First-principles data

## SiO₂ (amorphous), one Cl2 molecule
rev-vdW-DF2 on r²SCAN+rVV10 geometries results
remark: not checked against measurements; a learned potential made the glass
solution energy at the lowest site (from the free gas, negative if bound, median over 5 cells): -0.56 eV

## amorphous silicon oxycarbide with 9% C and no H (modelled as Si42C10O64), one CH4 molecule
r²SCAN+rVV10 results
remark: not checked against measurements; the glass is a bond-switching model
solution energy at the lowest site (from the free gas, negative if bound, median over 5 cells): -0.34 eV
solution energy at the lowest site with zero-point energy (from the free gas, negative if bound, median over 5 cells): -0.31 eV